Calculated properties

1. In5GaAs6 (space group P3m1), neutral In vacancy (VIn) (site 4 of 5), 36-atom cell, from the pure elements: DFT (r2SCAN) (remark: doubtful) ΔEf 3.71 eV
2. BaRhAl6 (space group P4/mmm), neutral Al vacancy (VAl) (next to 3 Al and 2 Rh), 32-atom cell, from the pure elements: DFT (r2SCAN) (remark: doubtful) ΔEf 2.48 eV
3. Ti4V9 (space group R-3m), neutral Ti vacancy (Vac_Ti) (16-fold site), 52-atom cell, Ti-rich: GAM (remark: doubtful: it includes the strain energy of another functional's geometry) ΔEf 6.20 eV
4. BeAl2Te4 (space group I-4), neutral Be vacancy (VBe), 35-atom cell, from the pure elements: hybrid DFT (HSE06) (remark: doubtful: it includes the strain energy of another functional's geometry) ΔEf 2.45 eV
5. Y5Zr3N8 (space group R-3m), neutral N vacancy (VN) (next to 3 Y and 3 Zr), 32-atom cell, from the pure elements: DFT (LDA) (remark: doubtful: it includes the strain energy of another functional's geometry) ΔEf 4.58 eV
6. TiCu3O4 (space group P2/m), neutral Cu vacancy (VCu) (site 1 of 3), 32-atom cell, from the pure elements: DFT (PBEsol) ΔEf 0.95 eV
7. Au2Cu (space group P-62m), neutral interstitial N atom (N_i), 27-atom cell, Au-rich: DFT (PBEsol) ΔEf 2.79 eV
8. InGaAl2P4 (space group P-4m2), neutral Al vacancy (VAl) (site 1 of 3), 32-atom cell, from the pure elements: SevenNet-l3i5 (machine-learned potential) ΔEf 4.20 eV
9. Hf2SeTe3 (space group P-3m1), neutral Li interstitial, 36-atom cell, from the pure elements: r2SCAN+D3(BJ) ΔEf -1.49 eV
10. ordered In0.4Al0.6N (space group C2), neutral N vacancy (VN) (next to 2 Al and 2 In), 30-atom cell, from the pure elements: hybrid DFT (HSE06) (remark: doubtful: it includes the strain energy of another functional's geometry) ΔEf 3.67 eV
11. PdCu2In (space group P4/mmm), neutral In vacancy (VIn), 32-atom cell, from the pure elements: rev-vdW-DF2 (remark: doubtful: it includes the strain energy of another functional's geometry) ΔEf 1.37 eV
12. La10In3Sb3 (space group P-62m), neutral In vacancy, 32-atom cell, from the pure elements: PET-OMat-S (machine-learned potential) ΔEf 1.93 eV
13. Ba3AlSn2O9 (space group P-3m1), neutral Al self-interstitial (Al_i), 30-atom cell, from the pure elements: MACE-MPA-0 (machine-learned potential) ΔEf -3.77 eV
14. PdAu4In (space group C2/m), neutral Pd vacancy (VPd), 36-atom cell, from the pure elements: PET-OMAD-S (machine-learned potential) ΔEf 0.90 eV
15. LaBrI2 (space group P21/m), neutral I vacancy (site 2 of 2), 32-atom cell, from the pure elements: hybrid DFT (HSE06) (remark: doubtful: it includes the strain energy of another functional's geometry) ΔEf 3.01 eV
16. Pd5AuIn2 (space group I4/mmm), neutral Au vacancy (VAu), 32-atom cell, from the pure elements: LAK (remark: doubtful: it includes the strain energy of another functional's geometry) ΔEf 0.57 eV
17. IrPd3In4 (space group P4/mmm), neutral Pd-on-In antisite (PdIn) (next to 6 In, 4 Ir and 4 Pd), 32-atom cell, from the pure elements: DFT (r2SCAN) ΔEf 0.57 eV
18. Cu3AsS4 (space group P-43m), neutral interstitial Cl atom (Cl_i), 32-atom cell, from the pure elements: r2SCAN+SOC (remark: doubtful: it includes the strain energy of another functional's geometry) ΔEf 1.36 eV
19. LiNb4O6 (space group Pmmm), neutral Li-on-Nb antisite (site 3 of 3), 33-atom cell, from the pure elements: hybrid DFT (HSE06) (remark: doubtful: it includes the strain energy of another functional's geometry) ΔEf 1.22 eV
20. Pb4Sn2S3Te3 (space group P3m1), neutral Sn vacancy (VSn) (next to 6 Te), 48-atom cell, from the pure elements: WC (remark: doubtful: it includes the strain energy of another functional's geometry) ΔEf 1.73 eV
21. IrPd3 (space group I4/mmm), neutral Ir-on-Pd antisite (site 1 of 2), 32-atom cell, Ir-rich: SevenNet-0 (machine-learned potential) ΔEf 0.22 eV
22. La2Ir3RhGe4 (space group P-4m2), neutral Ir-on-Ge antisite (site 3 of 3), 30-atom cell, from the pure elements: hybrid DFT (HSE06) (remark: doubtful: it includes the strain energy of another functional's geometry) ΔEf 2.26 eV
23. ordered Ge0.5625Si0.4375 (space group R3m), neutral Ge vacancy (VGe) (site 1 of 9), 48-atom cell, Ge-rich: PET-MAD-S 1.6 (machine-learned potential) ΔEf 2.56 eV
24. ScHf6N8 (space group Fm-3m), neutral Hf vacancy (VHf), 30-atom cell, from the pure elements: DFT (PBEsol) ΔEf 5.89 eV